Computed values

Formula	Case	Method	Remark	Result
F transfer to the surface (MoF5* → MoF4* + F*) on the Si-terminated (112) slab of tetragonal MoSi2 with a preadsorbed I layer of 5.6 atoms nm⁻²	1.24 nm² cell	harmonic transition-state theory on RPBE//rev-vdW-DF2	the surface itself rearranges; the layer rearranges into a higher form than its reference, and a lower one may exist; the search may have missed a lower arrangement of the layer; may be too fast, as any rise to the separated fragments isn't counted; further bonds break past the saddle; the reactant is unbound in this method, so this means little	log10 of the forward rate constant in s⁻¹ at 200 °C -4.6; log10 of the forward rate constant in s⁻¹ at 300 °C -1.8; log10 of the forward rate constant in s⁻¹ at 400 °C 0.2
HCOOH* → HCOO* + H* on Ir(211) precovered with 9.1 CO/nm²	1.09 nm² cell	harmonic transition-state theory on r2SCAN+rVV10//rev-vdW-DF2	the same calculation in rev-vdW-DF2 missed its lab check on clean surfaces' barriers	log10 of the forward rate constant in s⁻¹ at 200 °C 10.1; log10 of the forward rate constant in s⁻¹ at 300 °C 10.6; log10 of the forward rate constant in s⁻¹ at 400 °C 11.0; base-10 logarithm of the per-site reverse rate constant in s⁻¹ at 300 °C and unit coverages 3.8
reaction Ru(C6H6)(chd)* → Ru(cyclo[CH2CHCHCHCHCH])(C6H6)* + H* on Ru(10-11)	chd: 1,3-cyclohexadiene	harmonic transition-state theory on r2SCAN+rVV10//rev-vdW-DF2	the same calculation in rev-vdW-DF2 missed its lab check on barriers	log10 of the forward rate constant in s⁻¹ at 200 °C 6.4; log10 of the forward rate constant in s⁻¹ at 300 °C 7.6; log10 of the forward rate constant in s⁻¹ at 400 °C 8.4; log10 of the reactive uptake coefficient per gas-surface collision at T = 300 °C 0.0
the reaction AlH(CH3)2* → Al(CH3)2* + H* on Al/Ir-terminated IrAl(110) precovered with 2.9 PF3 per nm²	1.02 nm² cell	harmonic transition-state theory on optB88-vdW//rev-vdW-DF2	the same calculation in rev-vdW-DF2 missed its lab check on clean surfaces' barriers; a bond is so stretched that an adsorbate may be little more than its pieces; no saddle, as the path falls straight to the products	log10 of the forward rate constant in s⁻¹ at 200 °C 10.9; log10 of the forward rate constant in s⁻¹ at 300 °C 11.2; log10 of the forward rate constant in s⁻¹ at 400 °C 11.4; base-10 logarithm of the per-site reverse rate constant in s⁻¹ at 300 °C and unit coverages 10.1
NH3* dissociation to NH2* + H* at the (100) surface of rhodium	-	harmonic transition-state theory on RPBE//rev-vdW-DF2	-	log10 of the forward rate constant in s⁻¹ at 200 °C 1.2; log10 of the forward rate constant in s⁻¹ at 300 °C 3.0; log10 of the forward rate constant in s⁻¹ at 400 °C 4.3; base-10 logarithm of the per-site reverse rate constant in s⁻¹ at 300 °C and unit coverages 3.1; log10 of the reactive uptake coefficient per gas-surface collision at T = 300 °C -7.0
TaSi2(10-12) surface reaction SiH4* → SiH3* + H* (Si-terminated slab, 11.8 at./nm² of preadsorbed Si)	1.53 nm² cell	harmonic transition-state theory on RPBE//rev-vdW-DF2	the reactant is unbound in this method, so this means little	log10 of the forward rate constant in s⁻¹ at 200 °C 7.4; log10 of the forward rate constant in s⁻¹ at 300 °C 8.1; log10 of the forward rate constant in s⁻¹ at 400 °C 8.7
reaction Ru(acac)3* → Ru(acac)2* + acac* on Al-terminated RuAl(100) precovered with 2.5 CH3 per nm²	1.61 nm² cell, acac: acetylacetonate	harmonic transition-state theory on rev-vdW-DF2	this method missed its lab check on clean surfaces' barriers; DFT didn't follow the whole path; may be too fast, as any rise to the separated fragments isn't counted	log10 of the forward rate constant in s⁻¹ at 200 °C 10.8; log10 of the forward rate constant in s⁻¹ at 300 °C 11.1; log10 of the forward rate constant in s⁻¹ at 400 °C 11.3
surface step Al(CH3)3Cl* + Cu* → Al(CH3)2Cl* + Cu(CH3)* on the Al/Cu-terminated (001) surface of η2-CuAl, indexed with axes b < c < a	-	harmonic transition-state theory on RPBE//rev-vdW-DF2	-	common logarithm of the rate constant of the forward reaction in s⁻¹ per site, at 200 °C and unit coverages 8.0; common logarithm of the rate constant of the forward reaction in s⁻¹ per site, at 300 °C and unit coverages 9.0; common logarithm of the rate constant of the forward reaction in s⁻¹ per site, at 400 °C and unit coverages 9.7; base-10 logarithm of the per-site reverse rate constant in s⁻¹ at 300 °C and unit coverages 3.7
reaction Al(N(CH3)2)3* → Al(N(CH3)2)2* + N(CH3)2* on Al-terminated D023-ZrAl3(110)	-	harmonic transition-state theory on rev-vdW-DF2	this method missed its lab check on barriers	log10 of the forward rate constant in s⁻¹ at 200 °C 6.3; log10 of the forward rate constant in s⁻¹ at 300 °C 7.3; log10 of the forward rate constant in s⁻¹ at 400 °C 8.1; base-10 logarithm of the per-site reverse rate constant in s⁻¹ at 300 °C and unit coverages 0.7; log10 of the reactive uptake coefficient per gas-surface collision at T = 300 °C 0.0
*CH3C(CH3)NCCH3 → *CH3C(CH3)N + *CH3C on the Al-terminated (10-11) facet of Ni2Al3	-	harmonic transition-state theory on RPBE//rev-vdW-DF2	-	log10 of the forward rate constant in s⁻¹ at 200 °C 2.9; log10 of the forward rate constant in s⁻¹ at 300 °C 4.9; log10 of the forward rate constant in s⁻¹ at 400 °C 6.4; base-10 logarithm of the per-site reverse rate constant in s⁻¹ at 300 °C and unit coverages -8.3
the reaction Ta(CH3O)4(NH)* → Ta(CH3O)4* + NH* on N-terminated ε-TaN(10-11)	-	harmonic transition-state theory on RPBE//rev-vdW-DF2	-	log10 of the forward rate constant in s⁻¹ at 200 °C 11.3; log10 of the forward rate constant in s⁻¹ at 300 °C 11.7; log10 of the forward rate constant in s⁻¹ at 400 °C 12.0; base-10 logarithm of the per-site reverse rate constant in s⁻¹ at 300 °C and unit coverages 0.8
reaction Al(hfac)(CH3)* → Al(CH3)* + hfac* on Al/Cu-terminated θ-CuAl2(101)	hfac: hexafluoroacetylacetonate	harmonic transition-state theory on optB88-vdW//rev-vdW-DF2	the same calculation in rev-vdW-DF2 missed its lab check on barriers; the saddle has no imaginary mode on a rigid slab	log10 of the forward rate constant in s⁻¹ at 200 °C -1.1; log10 of the forward rate constant in s⁻¹ at 300 °C 1.5; log10 of the forward rate constant in s⁻¹ at 400 °C 3.3
reaction (Cp)* → cyclo[CCHCHCHCH]* + H* on Si/Ti-terminated C54-TiSi2(131) (axes a < b < c)	-	harmonic transition-state theory on rev-vdW-DF2	this method missed its lab check on barriers	log10 of the forward rate constant in s⁻¹ at 200 °C -1.1; log10 of the forward rate constant in s⁻¹ at 300 °C 1.2; log10 of the forward rate constant in s⁻¹ at 400 °C 2.9; base-10 logarithm of the per-site reverse rate constant in s⁻¹ at 300 °C and unit coverages 2.0
cleavage of hydrogen from surface-bound CH3, with CH2 and H both staying adsorbed, on NiAl(100) terminated by aluminum	-	harmonic transition-state theory on r2SCAN+rVV10//rev-vdW-DF2	the same calculation in rev-vdW-DF2 missed its lab check on barriers	log10 of the forward rate constant in s⁻¹ at 200 °C -0.9; log10 of the forward rate constant in s⁻¹ at 300 °C 1.4; log10 of the forward rate constant in s⁻¹ at 400 °C 2.9; base-10 logarithm of the per-site reverse rate constant in s⁻¹ at 300 °C and unit coverages -0.1
elementary step Mo(NH3)P(PF3)3* → MoP(PF3)3* + NH3* on the Mo/N termination of β-Mo2N(001)	-	harmonic transition-state theory on optB88-vdW//rev-vdW-DF2	the same calculation in rev-vdW-DF2 missed its lab check on barriers	log10 of the forward rate constant in s⁻¹ at 200 °C 11.8; log10 of the forward rate constant in s⁻¹ at 300 °C 12.1; log10 of the forward rate constant in s⁻¹ at 400 °C 12.3
elementary step *Hf(NH3)F4 → *Hf(NH2)(HF)F3 on the Hf/N-terminated (100) surface of HfN	-	harmonic transition-state theory on rev-vdW-DF2	this method missed its lab check on barriers	log10 of the forward rate constant in s⁻¹ at 200 °C -3.1; log10 of the forward rate constant in s⁻¹ at 300 °C -0.4; log10 of the forward rate constant in s⁻¹ at 400 °C 1.5; lg(k_rev/s⁻¹) at 300 °C 12.1